bare TiN(100), reaction [C4H10O3Si]H* + Ru(EtCp)2 → [C4H10O3Si]Ru(EtCp)* + EtCpH (Ru(EtCp)2 = bis(ethylcyclopentadienyl)ruthenium) at a full inhibitor layer of butyltrihydroxysilane (bound by Si(nBu)(OH)3 → SiC4H11O3* + ½ H2; 5.6 per nm²), 1.78 nm² cell by r2SCAN+rVV10 (remark: not checked against measurements; from a constrained structure, not a true saddle; its electronic state is in doubt) => transition-state energy relative to the adsorbed state 8.81 eV
As dangling bond (backed by two Ga) with added Cl near the interface of Al2O3 on As-terminated GaAs(001), 0.7 Å into the GaAs from interface 1, the upper As-terminated (001) face of GaAs against Al2O3 by r2SCAN (remark: one site in one model; the site was built around H, so may be tight; a lower structure may be missing; the passivant doesn't stay bonded at the defect; the defect moves or rebonds away from this site; not checked against measurements) => energy released on binding a free Cl atom, with the defect in charge state 0 both before and after 3.95 eV, binding energy of Cl in the p-type limit (E$_F$ at the GaAs VBM, free-atom reference, positive if bound) 3.22 eV, E$_b$ vs. free Cl atom (E$_F$ = E$_v$ + E$_g$/2 in GaAs, > 0 if bound) 3.64 eV, energy released on binding a free Cl atom with the Fermi level at the bottom of the GaAs conduction band 3.56 eV
gas-phase insertion TS for GeH$_4$ + SiCl$_2$ → GeH$_3$SiHCl$_2$, singlet path by ωB97X-D3(BJ) => magnitude of the imaginary wavenumber 540 cm^-1, sum of Hirshfeld charges on the atoms of the first reactant 0.15 e
neutral Li atom interacting with a neutral Ir atom in vacuum, lowest electronic state found, relative to the separate atoms by scalar-relativistic ωB97M-V (remark: not checked against measurements; lacks spin-orbit coupling, which matters here) => two-body interaction energy at 0.7 Å separation 120.7 eV, two-body interaction energy at 0.8 Å separation 71.83 eV, two-body interaction energy at 0.9 Å separation 43.03 eV, two-body interaction energy at 1 Å separation 25.91 eV, two-body interaction energy at 1.1 Å separation 15.79 eV, two-body interaction energy at 1.2 Å separation 9.838 eV
gas-phase DI process e⁻ + SnCl$_2$(NH$_2$)$_2$ → 2e⁻ + SnCl$_2$(NH$_2$)⁺ + NH$_2$ by PBE0-D3(BJ)//ωB97X-D3(BJ) (remark: not checked against measurements) => thermochemical reaction threshold ΔE(0 K) 10.93 eV
oxygen vacancy in amorphous In–Ga–Zn–O (In:Ga:Zn = 1:1:2), mean over O sites bonded to 2 In + 1 Ga by r2SCAN (remark: a learned potential made the glass; not checked against measurements) => relative energy with respect to the average oxygen site, charge +2 0.19 eV
a 5-layer stack of MoS2 in AbA BcB CaC AcA CbC stacking, sites lettered from the bottom, anions in capitals by rev-vdW-DF2 (remark: not checked against measurements) => absolute VBM position (referenced to the vacuum above) -5.609 eV, conduction band minimum relative to the top vacuum level -4.678 eV
adlayer of CH$_3$O on the Al-terminated (110) surface of Al$_3$Ti, 1.4 nm² cell by RPBE//rev-vdW-DF2 (remark: not checked against measurements) => adlayer energy of formation normalized per adsorbate, 0.7 adsorbates per nm², reference gases CH$_4$, H$_2$O and H$_2$ 0.37 eV, adlayer energy of formation normalized per adsorbate, 2.9 adsorbates per nm², reference gases CH$_4$, H$_2$O and H$_2$ 0.39 eV, adlayer energy of formation normalized per adsorbate, 4.3 adsorbates per nm², reference gases CH$_4$, H$_2$O and H$_2$ 0.43 eV, adlayer energy of formation normalized per adsorbate, 5.7 adsorbates per nm², reference gases CH$_4$, H$_2$O and H$_2$ 0.53 eV, adlayer energy of formation normalized per adsorbate, 7.1 adsorbates per nm², reference gases CH$_4$, H$_2$O and H$_2$ 0.55 eV
SiF$_4$ + Si$_2$H$_6$ → SiHF$_3$ + SiH$_3$SiH$_2$F (gas-phase ligand exchange) by PW6B95-D3(BJ)//ωB97X-D3(BJ) (remark: not checked against measurements) => heat of reaction ΔH at 298 K 25.8 kJ mol⁻¹
adlayer of CH$_3$C on the Al-terminated (110) surface of Al$_3$Ta, 1.4 nm² cell by RPBE//rev-vdW-DF2 (remark: not checked against measurements; the surface itself rearranges; at best metastable in rev-vdW-DF2) => mean energy of formation per adsorbate from CH$_4$(g) and H$_2$(g) at 10.0 per nm² 3.56 eV
bare W(110) slab, reaction Mo(CO)6 → Mo(CO)5* + CO* at a full inhibitor layer of butyltrihydroxysilane (bound by Si(nBu)(OH)3 → SiC4H11O3* + ½ H2; 5.4 per nm²), less one molecule per cell,, 1.48 nm² cell by rev-vdW-DF2//r2SCAN+rVV10 (remark: not checked against measurements; other bonds change too; the inhibitors move aside, over an unknown barrier; the reference layer relaxed to a lower form) => reaction energy before product desorption, relative to the separated reactants 1.08 eV
gas-phase ion-pair formation e⁻ + SiH2(OEt) → SiH2⁻ + OEt⁺ (rearranged) + e⁻ by ωB97M-V//ωB97X-D3(BJ) (remark: not checked against measurements) => thermochemical reaction threshold ΔE(0 K) 8.84 eV